First-principles data

D023 ZrAl3 (space group I4/mmm), at 2.5 GPa / DFT (r2SCAN) / a-axis length 3.971 Å / cell parameter along the c axis 17.08 Å / ρ 4.247 g/cc / mean nearest-neighbour distance 2.809 Å / minimum first-shell coordination distance d_min of Al 2.808 Å / longest Al bond length in the first coordination shell 2.992 Å; vs measured: ZrAl3 (I4/mmm) at ambient pressure: a = 3.999, c = 17.283 Å; ZrAl3 (tetragonal, I4/mmm) at ambient pressure: density = 4.1 g/cm³
Ba2TiSnO6 (space group P4/mmm), -3% biaxial strain in the (110) plane / DFT (PBEsol) / a-axis length 5.711 Å / cell parameter along the c axis 3.951 Å / ρ 6.932 g/cc / mean nearest-neighbour distance 2.127 Å / minimum first-shell coordination distance d_min of Sn 1.975 Å / longest Sn bond length in the first coordination shell 2.125 Å
MnFe4Pt5 (space group P2/m) / MACE-MPA-0 (machine-learned potential) (remark: not the ground state) / softest optical mode frequency at q = 0 (negative if unstable) 71.30 1/cm
calcite LuBO3 (space group R-3c), +2% biaxial strain in the (0001) plane / DFT (r2SCAN) / out-of-plane strain normal to (0001) -2.481 %